In the lab, unstrained GaAs (zincblende, F-43m) shows a band gap of 1.4 eV. At the GW (G₀W₀@PBE) level, wurtzite GaAs (ε_biax = +2% in the (10-10) plane) shows a calculated lowest direct band-gap energy E_dir of 0.880 eV.
According to DFT-PBEsol, tetragonal ordered HgSe0.4Te0.6 (space group I-4m2, No. 119) has a formation energy of -0.2 eV per atom.
According to DFT (LDA), monoclinic ordered W0.75Mo0.25 (space group P2/m, No. 10) (uniaxial [100] strain of +1.5%) has an average DOS within approximately ±0.2 eV of the Fermi level of 0.496 states/eV per atom and a uniaxial stress σ (positive in tension) of 5.276 GPa.
According to r2SCAN+rVV10, cubic Mg7Mn (space group Fm-3m, No. 225) (remark: not the ground state; doubtful: it includes the strain energy of another functional's geometry) has a formation energy of 0.1 eV per atom.
According to PET-OMat-S (machine-learned potential), hexagonal TaWNi6 (space group P-6m2, No. 187) has an elastic stiffness coefficient c44 of 75.04 GPa, a Hill-averaged Poisson ratio of 0.325, a polycrystalline longitudinal sound velocity of 5.407 km s⁻¹, a shear sound speed (polycrystalline) of 2.756 km s⁻¹ and a Debye temperature from elastic constants of 400.8 K.
In the lab, Li2CO3 (C2/c) shows a formation enthalpy of -1215.9 kJ/mol (298 K). According to rSCAN, Li2CO3 (space group C2/m) (remark: doubtful: it includes the strain energy of another functional's geometry) has a formation energy of -1.9 eV per atom.
According to DFT-PBE, monoclinic Mn2AlSb (space group P2_1, No. 4) has a density of 7.048 g/cm3, an average nearest-neighbor distance of 2.535 Å, a lattice parameter along the a axis of 4.938 Å, a b lattice parameter of 4.992 Å, a c-axis length of 4.944 Å and a conventional unit cell angle β of 90.59 degrees.
At the PBE+D3(BJ) level, rhombohedral HAsTe3 (space group R-3, No. 148) (at p = 2 GPa) shows a volume per atom of 22 Å³ per atom.
In the lab, unstrained LiCl (rock salt, Fm-3m) shows a band gap of 9.4 eV (mostly low-temperature values). According to DFT-r2SCAN, rock-salt LiCl ((110) in-plane biaxial strain of +4.5%, no out-of-plane cell relaxation) has a calculated band gap Eg of 6.6 eV.
As measured, CoFe (CuZn type, Pm-3m) at ambient pressure has a saturation moment per atom of 2.35 μB (0 K, ordered state). At the vdW-DF-cx level, orthorhombic CoFe (space group Cmmm, No. 65) (at p = 6 GPa) shows a magnetic moment per atom of 2.1 μB per atom.
At the DFT-PBE level, cubic Pd2LiBi (space group Pm-3m, No. 221) (remark: doubtful: it includes the strain energy of another functional's geometry) shows a formation energy of -0.3 eV per atom.
According to DFT (LDA), tetragonal MgSnS2 (space group P4mm, No. 99) has a formation energy of -0.8 eV per atom.